DFT results

1. Sr$_{2}$MgSn$_{3}$ (Cm): r2SCAN+SOC density of states within about 0.2 eV of the Fermi level 0.203 states/eV per atom
2. Co$_{3}$CuAl$_{4}$ (Pmmm): PBEsol+SOC density of states within about 0.2 eV of the Fermi level 0.572 states/eV per atom, largest spin moment on one atom 0.324 μB, largest orbital moment on one atom, in size 0.017 μB
3. C$_{8}$H$_{12}$ (C2/c), at 4 GPa: HISS calculated band gap 7.93 eV
4. Sc$_{4}$Li$_{4}$Te$_{7}$Se (R3m): DFT-PBEsol calculated smallest direct gap 0.533 eV
5. Ba$_{2}$PbTe$_{3}$ (P$\bar{3}$m1): DFT-PBEsol electron effective mass 0.24 electron masses
6. Ag$_{2}$YAsO$_{4}$ (P2/m): DFT (r2SCAN) median energy of the optical transitions 4.657 eV
7. Xe (P6$_{3}$/mmc): DFT (LDA) electron effective mass 0.33 electron masses
8. WRu$_{8}$ (I4/mmm): PET-OMat-S (machine-learned potential) shear modulus (Hill average) 150.1 GPa, Young's modulus (Hill average) 383.7 GPa, elastic constant C11 529.4 GPa, elastic constant C12 108.5 GPa, elastic constant C13 227.2 GPa, elastic constant C33 405.6 GPa
9. BiSF (Pnma): r2SCAN+D3(BJ) bulk modulus 50 GPa
10. Ni$_{5}$Al$_{3}$ (P3m1): DFT (r2SCAN) density of states within about 0.2 eV of the Fermi level 0.788 states/eV per atom, spin polarisation near the Fermi level -47.90 %, shear modulus (Hill average) 63.37 GPa, Young's modulus (Hill average) 167.8 GPa, elastic constant C11 240.3 GPa, elastic constant C12 123.5 GPa; vs experiment: Ni5Al3 (Cmmm): Young's modulus 196 GPa
11. Nb$_{2}$Co$_{4}$Al$_{3}$ (P$\bar{3}$m1): DFT (r2SCAN) elastic constant C13 98.87 GPa, elastic constant C33 354.0 GPa, elastic constant C44 71.01 GPa, largest spin moment on one atom 1.476 μB, Poisson's ratio (Hill average) 0.290, longitudinal speed of sound in a polycrystal 6.484 km/s
12. rhombohedral BiCrTe2 (R-3m, No. 166), at a pressure of 1.5 GPa: PET-OMat-S (machine-learned potential) volume 29.0 Å³ per atom
13. VNi (P4/mmm): PET-OMat-S (machine-learned potential) volume 11.9 Å³ per atom
14. Mg$_{3}$InHf$_{4}$Co$_{6}$ (Pm): DFT (r2SCAN) mean distance from the In site to its 13 nearest neighbours 2.855 Å
15. HfTiCu (P4/nmm), +1.5% biaxial strain in the (110) plane: DFT (r2SCAN) lattice constant a 3.067 Å, lattice constant c 10.89 Å, density 9.400 g/cm³, mean distance to the nearest neighbour 2.718 Å, shortest distance from Hf to its first shell of neighbours 2.852 Å, longest distance from Hf to its first shell of neighbours 3.457 Å
16. Ba$_{3}$SrTa$_{4}$Ir$_{4}$ (I4mm): DFT (r2SCAN) formation energy -0.39 eV per atom
17. Y$_{2}$ScAlO$_{6}$ (C2/m): SCAN hole mass (harmonic mean over directions) 1.085 m_e
18. V$_{2}$CrIr$_{9}$ (P4/mmm): DFT (LDA) magnetic moment 0.12 μB per atom
19. Sc$_{5}$C$_{3}$N (P6$_{3}$mc): DFT-PBEsol formation energy -0.66 eV per atom
20. NaTiTa$_{2}$O$_{6}$ (Fm$\bar{3}$m): MACE-MPA-0 (machine-learned potential) volume 12.7 Å³ per atom
21. NiCrSb2 (P63/mmc): optB86b-vdW (remark: not the ground state) magnetic moment 0.83 μB per atom
22. HgZnS$_{2}$ (P6$_{3}$mc): Stillinger-Weber (force field) lowest optical phonon at the zone centre (negative if imaginary) 39.07 cm⁻¹
23. ReTi$_{2}$S$_{2}$Se$_{4}$ (P3m1): r2SCAN+D3(BJ) density 5.746 g/cm³, mean distance to the nearest neighbour 2.499 Å, lattice constant a 3.392 Å, lattice constant c 19.19 Å, mean distance from the Re site to its 6 nearest neighbours 2.415 Å
24. Ca$_{2}$CoNi$_{3}$ (C2/m), +3.6% uniaxial strain along [010], other dimensions held: DFT (r2SCAN) density of states within about 0.4 eV of the Fermi level 0.749 states/eV per atom, spin polarisation near the Fermi level -8.63 %, largest spin moment on one atom 1.851 μB, energy relative to the unstrained cell 8.584 meV/atom, uniaxial stress, positive in tension 4.177 GPa